Computed values

MoN (P6_3/mmc, #194), neutral Mo vacancy (V_{Mo}) (site 1 of 2), 32-atom cell by DFT-LDA → density of states within about 0.4 eV of the Fermi energy 0.399 states/eV per atom
Ti2HfN3 (P-3m1, #164), Zr replacing Hf (Zr_{Hf}), 16.7% Zr by DFT (PBE) (remark: doubtful: the k-mesh, or the interpolation on it, may be too coarse) → density of states within about 0.4 eV of the Fermi energy 0.376 states/eV per atom
Nb4CN2 (I-4m2, #119), neutral N interstitial (N_{i}), 35-atom cell by DFT (PBEsol) → density of states within about 0.4 eV of the Fermi energy 0.415 states/eV per atom
Al8Ni3CoFe4 (Pm-3m, #221) by DFT (PBE) → density of states within about 0.4 eV of the Fermi energy 0.491 states/eV per atom, isotropic shear modulus μ (Hill approximation) 109.7 GPa, Young's modulus E in the Hill approximation 269.2 GPa, mixing enthalpy with respect to Fm-3m FeNiAl2 and Fm-3m FeCoAl2 -13.72 meV/atom, Poisson's ratio (Voigt–Reuss–Hill average) 0.227, aggregate compressional wave velocity V_P 7.240 km/s
TaW2MoS8 (Pmm2), Cl substituting for S (next to 2 Ta and 1 W), 1 in 16 by r2SCAN+D3(BJ) → density of states within about 0.4 eV of the Fermi energy 0.124 states/eV per atom
Al2CuCo (P4/mmm, #123), neutral Cu vacancy (V_{Cu}), 32-atom cell by DFT (PBEsol) → density of states within about 0.4 eV of the Fermi energy 0.430 states/eV per atom, spin polarisation near the Fermi level 3.07 %, maximum spin magnetic moment on a single atom 0.352 μ_B
CdAuLi2 (Fm-3m, #225), Hg replacing Au (Hg_{Au}), 25% Hg by DFT (PBEsol) (remark: doubtful) → density of states within about 0.4 eV of the Fermi energy 0.328 states/eV per atom
WZrN2 (P-6m2, #187), B replacing N (B_{N}) (next to 3 W and 2 Zr), 1 in 16 by RPBE → density of states within about 0.4 eV of the Fermi energy 0.364 states/eV per atom